Task: estimate the LAK result for α′-Ag3In [Pm-3m, No. 221] (-0.5% uniaxial strain along [111]).
Answer: average DOS within approximately ±0.2 eV of the Fermi level 0.315 states/eV per atom and average Fermi velocity 12.24 10⁵ m/s

Q: What does rev-vdW-DF2 give for trigonal Ta2Mo [P-3m1, No. 164]?
A: The average DOS within approximately ±0.2 eV of the Fermi level is 0.949 states/eV per atom.

Task: estimate the HSE12 result for ZnZrTa [Cmme].
Answer: average DOS within approximately ±0.2 eV of the Fermi level 0.571 states/eV per atom

Task: estimate the PBEsol result for trigonal CaScCu2Si2 [P-3m1, No. 164] (on the lattice of CaScCu2Ge2).
Answer: average DOS within approximately ±0.2 eV of the Fermi level 0.381 states/eV per atom

Q: What does r2SCAN give for tetragonal ZrMg2Ga [I4/mmm, No. 139] (on the lattice of ZrIn2Ga)?
A: The average DOS within approximately ±0.2 eV of the Fermi level is 0.987 states/eV per atom and the average Fermi velocity is 3.358 10⁵ m/s.

Q: What does r²SCAN+SOC give for rhombohedral Ti3Mo3SnGe [R3, No. 146]?
A: The average DOS within approximately ±0.2 eV of the Fermi level is 0.999 states/eV per atom.

Task: estimate the optPBE-vdW result for tetragonal MgCoGe [P4/nmm, No. 129] (+0.75% biaxial strain in the (001) plane).
Answer: average DOS within approximately ±0.2 eV of the Fermi level 0.696 states/eV per atom, strain energy E_s 0.898 meV per atom and avg. in-plane stress (+ = tension) 1.120 GPa

Q: What does r2SCAN give for tetragonal Y3Ru2In [P4/mmm, No. 123] (-2% biaxial strain in the (110) plane)?
A: The average DOS within approximately ±0.2 eV of the Fermi level is 0.497 states/eV per atom, the strain energy E_s is 8.068 meV per atom and the avg. in-plane stress (+ = tension) is -3.107 GPa.

Task: estimate the r²SCAN+D3(BJ) result for monoclinic Hf3S4Te2 [C2/m, No. 12] (+1% biaxial strain in the (100) plane).
Answer: average DOS within approximately ±0.2 eV of the Fermi level 0.081 states/eV per atom, strain energy E_s 0.922 meV per atom and avg. in-plane stress (+ = tension) 0.591 GPa

Q: What does LDA give for Mg2Pd3Sn2 [R3m]?
A: The average DOS within approximately ±0.2 eV of the Fermi level is 0.374 states/eV per atom.

Task: estimate the r²SCAN+SOC result for tetragonal Ti2NbIr [P42/mmc, No. 131].
Answer: average DOS within approximately ±0.2 eV of the Fermi level 1.042 states/eV per atom

Task: estimate the LDA result for orthorhombic AuSi [Immm, No. 71].
Answer: average DOS within approximately ±0.2 eV of the Fermi level 0.247 states/eV per atom and average Fermi velocity 7.103 10⁵ m/s

Q: What does PBEsol+SOC give for rhombohedral Ni5Pb [R32, No. 155]?
A: The average DOS within approximately ±0.2 eV of the Fermi level is 1.414 states/eV per atom, the maximum local spin moment is 0.113 μB and the highest atom-resolved orbital moment m_L in absolute value is 0.013 μB.

Q: What does PBEsol give for rhombohedral HgGaSe2 [R-3m, No. 166]?
A: The average DOS within approximately ±0.2 eV of the Fermi level is 0.188 states/eV per atom and the average Fermi velocity is 11.63 10⁵ m/s.

Q: What does PBEsol give for tetragonal HfAu [P4/nmm, No. 129]?
A: The average DOS within approximately ±0.2 eV of the Fermi level is 0.498 states/eV per atom and the average Fermi velocity is 5.043 10⁵ m/s.

Q: What does mBEEF give for orthorhombic Ta4CN3 [Pmm2, No. 25]?
A: The average DOS within approximately ±0.2 eV of the Fermi level is 0.385 states/eV per atom.

Q: What does vdW-DF-cx give for phi-AgIn2 [I4/mcm, No. 140] (-4.5% biaxial strain in the (110) plane)?
A: The average DOS within approximately ±0.2 eV of the Fermi level is 0.374 states/eV per atom and the avg. in-plane stress (+ = tension) is -4.672 GPa.

Q: What does WC give for K2TiRuC6 [Fm-3m]?
A: The average DOS within approximately ±0.2 eV of the Fermi level is 0.472 states/eV per atom.

Q: What does LDA give for trigonal In2AlP3 [P-3m1, No. 164] (-3% biaxial strain in the (0001) plane, other dimensions held)?
A: The average DOS within approximately ±0.2 eV of the Fermi level is 0.474 states/eV per atom.

Q: What does optB86b-vdW give for rhombohedral Cu2MoBr6 [R-3, No. 148] (+2.4% biaxial strain in the (0001) plane)?
A: The average DOS within approximately ±0.2 eV of the Fermi level is 0.525 states/eV per atom, the spin polarization near the Fermi level is 99.33 % and the maximum local spin moment is 1.802 μB.

Q: What does PBEsol+SOC give for Sc3Co [P63/mmc]?
A: The average DOS within approximately ±0.2 eV of the Fermi level is 1.474 states/eV per atom.

Task: estimate the PBEsol+SOC result for alpha-VIr [Cmmm, No. 65] (-1.5% uniaxial strain along [100], other dimensions held) (remark: doubtful: the average over energy may be far from the value at the Fermi level itself, and can even change the other way).
Answer: average DOS within approximately ±0.2 eV of the Fermi level 0.660 states/eV per atom

Task: estimate the r²SCAN+SOC result for Pd4Zn2InSn [P4/mmm].
Answer: average DOS within approximately ±0.2 eV of the Fermi level 0.334 states/eV per atom

Task: estimate the r2SCAN result for tetragonal Ba2HfTaO6 [P4/mmm, No. 123].
Answer: average DOS within approximately ±0.2 eV of the Fermi level 0.241 states/eV per atom

Q: What does LDA give for cubic PtPdCu2 [Fm-3m, No. 225]?
A: The average DOS within approximately ±0.2 eV of the Fermi level is 1.239 states/eV per atom and the average Fermi velocity is 2.322 10⁵ m/s.

Q: What does HSE06 give for trigonal Nb3Co2Cu [P-3m1, No. 164]?
A: The average DOS within approximately ±0.2 eV of the Fermi level is 0.587 states/eV per atom.

Q: What does AM05 give for tetragonal Ti4Fe [I4/m, No. 87]?
A: The average DOS within approximately ±0.2 eV of the Fermi level is 1.307 states/eV per atom.

Q: What does TM give for cubic Ti3P [Pm-3n, No. 223]?
A: The average DOS within approximately ±0.2 eV of the Fermi level is 1.390 states/eV per atom.

Task: estimate the r²SCAN+rVV10 result for orthorhombic Ti2MoAl2 [Amm2, No. 38].
Answer: average DOS within approximately ±0.2 eV of the Fermi level 0.677 states/eV per atom

Task: estimate the LDA result for rhombohedral TiTeH2 [R-3m, No. 166].
Answer: average DOS within approximately ±0.2 eV of the Fermi level 0.197 states/eV per atom

Q: What does LDA+SOC give for tetragonal TaW3 [P4/nmm, No. 129]?
A: The average DOS within approximately ±0.2 eV of the Fermi level is 0.322 states/eV per atom.

Q: What does PBEsol give for cubic ScCu4Cd [F-43m, No. 216] (-2.4% biaxial strain in the (110) plane)?
A: The average DOS within approximately ±0.2 eV of the Fermi level is 0.511 states/eV per atom, the strain energy E_s is 12.86 meV per atom and the avg. in-plane stress (+ = tension) is -6.309 GPa.